Li2InGaSe4 [I-4] was studied in r2SCAN+SOC, where its calculated bandgap equals 2.3 eV.